DFT results

a-SiO2 (4.1 OH/nm²), reaction [C2H2N3]* + Mo(CO)6 → [C2H2N3]Mo(CO)5* + CO at a full inhibitor layer of 1,2,4-triazole (bound by triazole + OH* → C2H2N3* + H2O; 3.4 per nm²), less one molecule per cell,, in-plane cell area 1.45 nm² by optB88-vdW//r2SCAN+rVV10 (remark: not checked against measurements; one patch of a glass that a learned potential made; the slab has a lower form) => ΔEr for forming the adsorbed products from the non-interacting reactants -0.28 eV, reaction energy between isolated reactants and isolated products 0.13 eV
gaseous SFBr, name: bromofluorosulfur by binary-encounter-Bethe (BEB) theory on Hartree-Fock orbitals with an ωB97M-V threshold (remark: not checked against measurements) => maximum total electron-impact ionization cross section 7.78 Å², electron energy at the ionization cross section maximum 74 eV
a-HfO2 (6.7 OH/nm²), butylamine adsorbed, in-plane cell area 1.19 nm² by optB88-vdW//r2SCAN+rVV10 (remark: not checked against measurements; one patch of a glass that a learned potential made) => E_ads of the molecule (negative = bound) -1.52 eV
coincidence interface of B20 CoSi(001) with O-terminated α-quartz SiO2(0001), domain-matched at 8:7 surface unit cells, 0° twist, SiO2 carrying strains of 2.9% and 1.8% by r2SCAN (remark: an idealized interface; a lower structure may exist; the partner has distorted; the interface was relaxed in a higher electronic state) => shortest Co-O distance across the interface 1.89 Å, shortest Co-Si distance across the interface 3.05 Å, shortest Si-O distance across the interface 1.63 Å, shortest Si-Si distance across the interface 2.90 Å
[Zr(C2H4NO2)(OH)3(H2O)] in aqueous solution, distorted octahedral, singlet, ligand bound by 1 O on N and 1 carbonyl O, protonated at amide N; ligand, in any protonation state: acetohydroxamate by ωB97M-V/SMD//B3LYP-D4 with no outer waters => Wiberg bond order from Zr to the ligand's O on N 0.54, Wiberg bond order from Zr to the ligand's carbonyl O 0.38, min. Zr–O(hydroxo) Wiberg bond order (WBO) 0.83, maximum zirconium–hydroxide bond order (Wiberg) 0.85, Wiberg bond index (WBI) of the Zr–water bond 0.24
clean (0001)-oriented α-Al2O3 surface, C atom (bonded to H, C and S; C-C 1.39 Å, C-S 1.70 Å) of intact adsorbed thiophene, adsorbed at an areal density of 0.73/nm² by PBEsol ΔSCF on r2SCAN+rVV10 geometries (remark: its lab check passed, but had no case like this) => EB(C 1s) (adsorbate-free surface E_vac = 0, calibrated to one experimental line) 290.99 eV
Hf2CoP (space group P21/m, no. 11), structure optimized with r2SCAN, axes chosen so that c > a > b by PBEsol + Boltzmann transport with a constant mean free path (remark: not checked against measurements) => relative resistivity change in a transverse magnetic field (orbital effect, averaged over three axes, B times mean free path of 100 T nm) 0.91 %, relative resistivity change in a transverse magnetic field (orbital effect, averaged over three axes, B times mean free path of 1000 T nm) 25 %, longitudinal orbital magnetoresistance Δρ/ρ at Bℓ = 100 T nm, averaged over three axes 0.44 %, longitudinal orbital magnetoresistance Δρ/ρ at Bℓ = 1000 T nm, averaged over three axes 11 %
PtSbS (space group P213, no. 198), r²SCAN geometry by HSE06 => ρ₀λ product (constant mean free path approximation) 31.2 ×10⁻¹⁶ Ω m²
Rh_6 cluster adsorbed on Cu(100), adsorption only, no surface reaction by PBEsol (remark: the same calculation in r2SCAN+rVV10 missed its lab check) => energy of the heaped or upright form less the flat-lying form 1.34 eV
single Ti-for-Ta substitution 1.2 Å under the terminating Si plane of TaSi2(10-12) by rev-vdW-DF2 => Δz of Ti from the topmost clean-surface atoms (positive outward) -1.18 Å, distance of Ti from the ideal lattice position 0.03 Å, distance between Ti and the closest Si atom 2.55 Å, Bader charge of the titanium atom 1.14 e, maximum displacement of the host atoms 0.06 Å
an isolated pair of neutral Br and Rh atoms, lowest electronic state found, the interaction energy over the bare nuclei's repulsion by scalar-relativistic r2SCAN (remark: not checked against measurements) => screening function at r = 0.3 Å 0.128, screening function at r = 0.45 Å 0.0648, screening function at r = 0.5 Å 0.0512, screening function at r = 0.6 Å 0.0334, screening function at r = 0.7 Å 0.0231, screening function at r = 0.8 Å 0.0163
NiAs-type AuSn by RPBE + Boltzmann transport (remark: the same calculation in r2SCAN missed its lab check) => electron-phonon resistivity at 295 K along [100] 11.9 μΩ-cm, ρc(295 K), phonon-limited 17.1 μΩ-cm, ρph,avg at 295 K (average over directions) 13.3 μΩ-cm